DFT results

When CoCp2 adsorbed on bare Ni(111) (coverage 1.20 per nm², intact) is calculated with r2SCAN+rVV10 (remark: partly dissociated, with a bond stretched by over 18%), the shortest bond from adsorbate Co to surface Ni is 2.29 Å, the shortest bond from adsorbate C to surface Ni is 1.97 Å, the largest change in Co-C bond length on adsorption is 2.633 Å, the largest change in C-C bond length on adsorption is 0.051 Å and the largest change in C-H bond length on adsorption is 0.027 Å.